* SrIrNi (Imma): GGA-PBEsol lowest optical phonon at the zone centre (negative if imaginary) 76.90 cm⁻¹
* FeRh2Al (P4/mmm): GGA-PBEsol lowest optical phonon at the zone centre (negative if imaginary) 146.9 cm⁻¹
* HfVO₄ (I-4m2): SevenNet-0 (machine-learned potential) lowest optical phonon at the zone centre (negative if imaginary) -231.6 cm⁻¹
* TaAs (I4₁md): r²SCAN lowest optical phonon at the zone centre (negative if imaginary) 124.0 cm⁻¹
* Ni4RhAl5 (P4/mmm): PET-OMat-S (machine-learned potential) lowest optical phonon at the zone centre (negative if imaginary) 86.95 cm⁻¹
* VFe₅Al₄ (P4/mmm): SevenNet-l3i5 (machine-learned potential) lowest optical phonon at the zone centre (negative if imaginary) 98.38 cm⁻¹
* MgSc₂Fe (P4/mmm), +1% biaxial strain in the (001) plane: SevenNet-0 (machine-learned potential) lowest optical phonon at the zone centre (negative if imaginary) 38.15 cm⁻¹
* Cu₂NiSn (P4/mmm): CHGNet 0.3.0 (machine-learned potential) lowest optical phonon at the zone centre (negative if imaginary) 68.29 cm⁻¹
* MoRu4Ge3 (I4/mmm): PET-OMat-S (machine-learned potential) lowest optical phonon at the zone centre (negative if imaginary) 98.35 cm⁻¹
* Cs₃MnO₄ (I-42m): MACE-MPA-0+D3(BJ) (machine-learned potential) lowest optical phonon at the zone centre (negative if imaginary) -42.68 cm⁻¹
* Ag₃Zn₈ (C2/m): GGA-PBEsol lowest optical phonon at the zone centre (negative if imaginary) 60.23 cm⁻¹
* C₈H₆S₂ (P2₁/c), +1.2% shear strain between [001] and [010]: r2SCAN+D3(BJ) lowest optical phonon at the zone centre (negative if imaginary) 35.97 cm⁻¹